Formula & Case & Functional & Remark & Core-level Mg 2p3/2 binding-energy shift (relative to Mg bonded to 10 C in gaseous MgCp2, after adding the adsorbate-free surface's work function) [eV] & Initial-state part of the Mg 2p3/2 shift (relative to Mg bonded to 10 C in gaseous MgCp2, after adding the adsorbate-free surface's work function) [eV] & Final-state (screening) part of the Mg 2p3/2 shift (relative to Mg bonded to 10 C in gaseous MgCp2, after adding the adsorbate-free surface's work function) [eV] \\
\hline
bare W(110) & Mg atom (bonded to 2 C, and to 4 W of the surface) of intact adsorbed MgCp2, coverage 0.88 per nm² & r²SCAN ΔSCF on r²SCAN+rVV10 geometries & not checked against measurements; partly dissociated, with a bond stretched by over 18% & -1.97 & 0.96 & -2.93 \\